Simulation summary

DFT-PBEsol run on rhombohedral La2GaTe in R-3m, (11-20)-oriented surface, 8.6 Å film finished: work function = 2.63 eV
optB88-vdW run on monoclinic NbSn3S8 in C2/m, two-dimensional structure, 1 layer (remark: doubtful) finished: work function = 6.19 eV
HSE12s run on Mg6MnGa2, (10-10)-oriented slab, about 14 Å thick (on the ordered crystal's own axes) (remark: not the ground state; doubtful) finished: work function = 3.88 eV
DFT-r2SCAN run on tetragonal BaPt4B4 in I4/m, (001)-oriented surface, 3.5 Å film finished: work function = 3.64 eV
DFT-HSE06 run on MgLa3Al2 in P4/mmm, (110) surface, 5.3 Å film finished: work function = 2.57 eV
DFT (LDA) run on orthorhombic CuZn2Al in Pmmn, (100)-oriented surface, 8.6 Å film finished: work function = 4.36 eV
DFT-r2SCAN run on tetragonal CaMnFeGe2 in I-4m2, (100)-oriented surface, 3.9 Å film finished: work function = 3.92 eV
DFT-PBEsol run on NbIr2Cu in I4/mmm, (100) surface, 7.9 Å film finished: work function = 4.71 eV
DFT-r2SCAN run on Pd5Ni2 in I4/mmm, (100) surface, 5.4 Å film (remark: doubtful: the cells may differ in a second way, such as a distortion that only some of them made, so their differences needn't come from the stated change) finished: work function = 4.78 eV
DFT-PBEsol run on Pt2Ni2Cu5Al in C2, (100) surface, 4.2 Å film finished: work function = 5.08 eV
DFT (LDA) run on FeRhPd in P4/nmm, (100) surface, 4.0 Å film finished: work function = 4.52 eV
DFT-PBEsol run on tetragonal MgTaPt2 in P4/mmm, (110)-oriented surface, 12.1 Å film finished: work function = 4.52 eV